amorphous Bi28Ti7Te65 oxide by r2SCAN+rVV10 (remark: a learned potential made the glass) => glass-limit thermal conductivity at 300 K from Cahill's formula 0.52 W m⁻¹ K⁻¹, high-temperature minimum thermal conductivity (Cahill model) 0.53 W m⁻¹ K⁻¹, longitudinal acoustic velocity 2.92 km/s, transverse sound velocity 1.61 km/s